1. Zn<sub>3</sub>Ga<sub>9</sub>O<sub>16</sub> (space group No. 115): DFT (r2SCAN) width of the transparency window above the lowest plasmon 4.15 eV, spectral width of the hyperbolic region 0.00 eV, chroma in the L*a*b* color space 13, L* 22, a* value -3, CIELAB b* -13
2. BiCdI<sub>2</sub> (space group No. 164), temperature: 300: derived from AMSET without the carriers' screening of phonons (r²SCAN's bands fitted to HSE06's, with spin-orbit coupling), and from the phonons' Boltzmann equation (r²SCAN+rVV10) peak n-type ZT at 600 K with the lattice thermal conductivity scaled from 300 K 0.65
3. TiNbGe<sub>4</sub> (space group No. 22): DFT (r2SCAN) theoretical VBM–CBM gap 0.00 eV
4. BNH (space group No. 8): r²SCAN+rVV10 E<sub>hull</sub> (compound itself excluded from the hull) 98 meV per atom
5. HfNb<sub>4</sub>O<sub>8</sub> (space group No. 64): r²SCANh theoretical VBM–CBM gap 1.49 eV
6. HgNiO<sub>2</sub> (space group No. 166), (01-12) surface: r²SCAN+U surface energy γ 0.51 J m-2
7. SrAc2Si2O8 (space group R-3m): hybrid DFT (HSE06) theoretical VBM–CBM gap 6.15 eV
8. BaSnGePN<sub>5</sub> (space group No. 19), wavelength: 248, thickness: 2000, diameter: 50, bias: 3, gap: HSE06, bands: semilocal: AMSET (on r²SCAN's bands) electron mobility in the photodiode 75.3 cm² V⁻¹ s⁻¹, hole mobility in the photodiode 5.6 cm² V⁻¹ s⁻¹
9. NaPt<sub>3</sub>O<sub>6</sub> (space group No. 65): DFT (r2SCAN) elastic shear modulus 72 GPa, modulus of elasticity 191 GPa
10. BePO2N (space group P21), temperature: 300: DFT (r2SCAN) lattice contribution to the c-axis thermal conductivity at 300 K from Boltzmann transport theory at the r2SCAN level 50.34 W/m·K
11. Li5Sc2Ti6C3 (space group R-3m): DFT (r2SCAN) heat of formation -0.38 eV atom⁻¹
12. K<sub>4</sub>CdGa<sub>12</sub>Sb<sub>6</sub>P<sub>4</sub> (space group No. 217), temperature: 300, bands: hse06, doping: 19: Boltzmann transport at a constant relaxation time (r²SCAN's bands fitted to HSE06's, with spin-orbit coupling) thermopower at n = 10¹⁹ cm⁻³ and T = 300 K within the constant scattering time approximation -282 μV/K, electron inertial (conductivity) effective mass at 300 K for n = 10¹⁹ cm⁻³ 0.28 mₑ, Fermi surface complexity factor at an electron concentration of 10¹⁹ cm⁻³ and 300 K 5.6, maximum n-type power factor at 300 K (τ = 10 fs) 11.0 μW/(cm K²), peak thermoelectric power factor (PF) for electrons along the most favorable axis at 300 K with a constant relaxation time of 10 fs 11.0 μW/(cm K²), n-type power factor anisotropy at 300 K (best-axis peak over worst-axis value at the same doping) 1.0